Simulation summary

ωB97X-D3(BJ) predicts that the gas-phase oxidative addition Rh(EtCp) + H2O → RhH(EtCp)(OH) has an activation entropy at 298 K and 1 bar (from separated reactants, singlet path) of -162.4 J/(mol K) and a zero-point contribution to the activation enthalpy (from separated reactants, singlet path) of -2.1 kJ/mol.